Calculated properties

chd adsorbed on Ru(0001) precovered with 1.9 (Cp) per nm², 1.59 nm² cell, chd: 1,3-cyclohexadiene by rev-vdW-DF2 (remark: this method missed its lab check on clean surfaces; the clean surface's cell may differ in width) -> change in adsorption energy relative to the clean surface (positive = weaker binding) 0.42 eV